When a C atom (in C7H9Ru; bonded to 3 C and Ru) of the adsorbed product of the step O-H* + Ru(EtCp)(dmpd) → O-Ru(EtCp)* + Hdmpd (dmpd = 2,4-dimethylpentadienyl) on α-cristobalite SiO2(101) with 4.9 single silanols per nm² (coverage 0.61 per nm²) is calculated with HSE06 ΔSCF on r2SCAN+rVV10 geometries (remark: not checked against measurements; the product may have lower forms), the core-level C 1s binding-energy shift (relative to C bonded to 3 C and Ru in gaseous Ru(EtCp)(dmpd), 1.42, 1.43, 1.50 and 2.23 Å from its heavy neighbours) is 0.52 eV.